{"compound": "(110) IrMg2Ca surface", "space_group": "#63", "system": "11.7 Å film", "method": "HSE06", "calculated band gap [eV]": 0.00}
{"compound": "CaGa2SnO6", "space_group": "R-3", "method": "HISS", "calculated band gap [eV]": 6.15}
{"compound": "In3BiSb2S6", "space_group": "Cm", "method": "HSE06", "calculated band gap [eV]": 0.93}
{"compound": "Ba4SbBr5", "space_group": "#12", "method": "PBEsol", "calculated band gap [eV]": 1.63}
{"compound": "(100) FeLiO3 surface", "space_group": "#52", "system": "9.5 Å film", "method": "HSE06", "remark": "not the ground state", "calculated band gap [eV]": 0.81}
{"compound": "Cd4ZnTe5", "space_group": "I-4", "method": "GAM", "calculated band gap [eV]": 0.85, "expt.": "Cd0.8Zn0.2Te (alloy, F-43m): optical gap 1.57 eV (300 K, transmission cut-on energy, optical transmission)"}
{"compound": "SnHf3O8", "space_group": "#215", "method": "Hartree-Fock", "calculated band gap [eV]": 14.74}
{"compound": "(101) BiTeS2O surface", "space_group": "#129", "system": "11.3 Å film", "method": "r2SCAN-L", "calculated band gap [eV]": 0.00}
{"compound": "Cu2Te", "space_group": "#63", "method": "HSE06+D3(BJ)", "calculated band gap [eV]": 0.00, "expt.": "Cu2Te (phase not stated): optical gap 1.04 eV (approximate value, optical)"}
{"compound": "Ta3Mo", "space_group": "P4/nmm", "method": "HSE06", "calculated band gap [eV]": 0.00}
{"compound": "SnAu", "system": "(110) film, about 15 Å thick", "method": "sX-LDA", "calculated band gap [eV]": 0.00}
{"compound": "(001) Au4Si surface", "space_group": "#20", "system": "3.9 Å film", "method": "HSE06", "calculated band gap [eV]": 0.00}